a-Al$_{2}$O$_{3}$ with a surface OH coverage of 7.2 per nm², reaction O-H* + Hf(NMe2)4 → O-Hf(NMe2)3* + HNMe2 (Hf(NMe2)4 = tetrakis(dimethylamido)hafnium) at a full inhibitor layer of acetylacetone (enol) (bound by Hacac + OH* → C5H7O2* + H2O; 3.6 per nm²), less one molecule per cell,, 1.11 nm² periodic slab, gas held at 10 Pa | transition-state theory on optB88-vdW//r2SCAN+rVV10 (remark: not checked against measurements; an unconfirmed saddle; one patch of a glass that a learned potential made; the slab has a lower form; with estimated vibrations) | Arrhenius activation energy of the reaction from the adsorbed state (250 °C) 1.40 eV | log10 of the rate constant of the reaction from the adsorbed state in s⁻¹ (250 °C) -6.0 | log10 of the reverse rate constant in s⁻¹ (250 °C) 11.3 | log10 of the reaction probability per collision (250 °C) -15.8
F at the Mo/TaN coincidence phase boundary, (110) plane of Mo against the N-terminated (0001) plane of WC-type TaN, solute coverage 1 atom per 1.05 nm², 15:14 coincidence cell, 0.4° rotation, TaN strained 1.4% and -0.7% | r2SCAN (remark: not checked against measurements; an idealized interface, with no sites tried inside the TaN) | segregation energy from a substitutional site in bulk Mo (negative if bound) (most stable site) -2.18 eV
amorphous Si$_{3}$N$_{4}$ surface with 4.3 NH$_{2}$ nm⁻² and 4.3 NH nm⁻², reaction N-H* + Ru(PhEt)(Et-chd) → N-Ru(PhEt)(Et-chd·H)* (Ru(PhEt)(Et-chd) = (1-ethyl-1,4-cyclohexadiene)(ethylbenzene)ruthenium), 1.16 nm² periodic slab, gas held at 10 Pa | transition-state theory on r2SCAN+rVV10 (remark: this method missed its lab check on sticking probabilities; a lower path may exist; crowded by its periodic images; its edge-sharing tetrahedra may be unusually reactive; one patch of a glass that a learned potential made; the slab has a lower form; with estimated vibrations) | log10 of the prefactor of the reaction from the adsorbed state in s⁻¹ (250 °C) 11.6 | log10 of the rate constant of the reaction from the adsorbed state in s⁻¹ (250 °C) -4.6
a-SiO$_{2}$ with a surface OH coverage of 4.1 per nm², reaction O-H* + MoO2Cl2 → O-MoO2Cl* + HCl at a full inhibitor layer of butyl(dimethylamino)dimethylsilane (bound by SiMe2(nBu)(NMe2) + H* → SiC6H15* + C2H7N; 2.1 per nm²), less one molecule per cell,, 1.45 nm² periodic slab, gas held at 10 Pa | transition-state theory on r2SCAN+rVV10 (remark: not checked against measurements; one patch of a glass that a learned potential made; the slab has a lower form; with estimated vibrations) | log10 of the rate constant of desorption of the gaseous product in s⁻¹ (400 °C) 12.6 | log10 of the reaction probability per collision (400 °C) -5.1
N occupying the oxygen site in a-InGaZnO$_{4}$ cooled from the melt at 270 K/ps, charge +1, as N bonded to an O, with O bonded to Ga at 1.85 Å, Ga at 2.04 Å, and N bonded to Zn at 1.96 Å, Zn at 1.98 Å, Zn at 2.00 Å | r2SCAN (remark: a learned potential made the glass) | O-N bond length 1.511 Å | highest harmonic wavenumber of the defect's atoms, with the host held 799 cm-1 | Bader charge of that O -0.92 e | Bader charge of that N -0.84 e
wurtzite-type Al$_{0.67}$Sc$_{0.33}$N substituted with beryllium on 18.8% of the cation sites and compensating nitrogen vacancies on 6.25% of the nitrogen sites, cell and ions relaxed to zero stress, single Al$_{23}$Sc$_{16}$Be$_{9}$N$_{45}$ SQS cell | PBEsol | static permittivity perpendicular to c (at fixed strain) 10.43 | static permittivity along c (at fixed strain) 17.16
CH$_{2}$C(CH)O* → CH$_{2}$C(C)O* + H* on Ru(10$\bar{1}$1) | rev-vdW-DF2 (remark: not checked against measurements) | reaction energy (each species adsorbed separately) -0.49 eV
O vacancy with added H near the amorphous HfO$_{2}$/amorphous InGaZn$_{4}$O$_{7}$ interface, d$_{int}$ = 5.4 Å (in a-HfO$_{2}$, from interface #1) | HSE06 (remark: one site in one model; the defect moves or rebonds away from this site; a lower structure may be missing; the passivant doesn't stay bonded at the defect; not checked against measurements) | binding energy (positive if bound) relative to interstitial H 4.7 Å into the amorphous HfO2 (Fermi level at the VBM of amorphous InGaZn4O7) -0.25 eV | binding energy (positive if bound) relative to interstitial H 4.7 Å into the amorphous HfO2 (Fermi level at mid-gap of amorphous InGaZn4O7) -0.25 eV | binding energy (positive if bound) relative to interstitial H 4.7 Å into the amorphous HfO2 (Fermi level at the CBM of amorphous InGaZn4O7) -0.25 eV